Simulation summary

When HfZrGe2Si2N8 (Pm) is calculated with GGA-PBEsol (remark: doubtful: it includes the strain energy of another functional's geometry), the energy of mixing from HfGe3Si2N8 and HfZr3Si2N8 in the Pm structure is 13.54 meV/atom.
When monoclinic HfZr2GeSi2N8 (Pm) is calculated with PET-OMat-S+D3(BJ) (machine-learned potential) (remark: doubtful: the cell and its end members may not have kept one structure), the energy of mixing from HfGe3Si2N8 and HfZr3Si2N8 in the Pm structure is 10.28 meV/atom.